W_Zn-doped MgZnO2 (Pmc21) at 6.25% site fraction, 1.3×10²¹ W/cm³, ordered alloy, periodic array of neutral dopants, at the undoped r2SCAN lattice, site symmetry 1, no spin-orbit coupling / TASK on r²SCAN geometries (remark: not checked against measurements; another form is close in energy, and other methods may prefer it) / mean energy of the second-lowest majority-spin W d level in the conduction band (above the valence band edge): 5.02 eV / bottom of the second-lowest majority-spin W d level in the conduction band (above the valence band edge): 4.93 eV / top of the second-lowest majority-spin W d level in the conduction band (above the valence band edge): 5.24 eV / filling of the second-lowest majority-spin W d level in the conduction band: 0.0 % / share on W of the second-lowest majority-spin W d level in the conduction band: 58 %